Computed values

Calculations on a single adatom of Cu on Al(111) with one quarter of its top-layer sites taken by Ga with r2SCAN+rVV10 (remark: the adatom is metastable, as it's lower once it enters or rearranges the surface; the added element's arrangement is assumed) yield an energy change on exchange with a surface atom of -0.730 eV.

With DFT (PBEsol), we obtain for a single adatom of Cu on Ta(110) with one quarter of its top-layer sites taken by Mn (remark: the clean slab's structure differs between functionals; the added element's arrangement is assumed) an energy change on exchange with a surface atom of 0.797 eV.

With DFT (PBEsol), we obtain for a single adatom of W on Ru(0001) with one quarter of its top-layer sites taken by Pb (remark: a lower site may have been missed; the adatom is metastable, as it's lower once it enters or rearranges the surface; the added element's arrangement is assumed) an energy change on exchange with a surface atom of -2.702 eV.

Calculations on Co/Au(111) (single adatom, 1.5% biaxial tensile strain) with r2SCAN+rVV10 yield an energy change on exchange with a surface atom of -0.392 eV.

With r2SCAN+rVV10, we obtain for one adsorbed Cu atom on an Ag(100) substrate an energy change on exchange with a surface atom of -0.041 eV.

With r2SCAN+rVV10, we obtain for one adsorbed Pt atom on an Nb(100) substrate an energy change on exchange with a surface atom of 0.763 eV.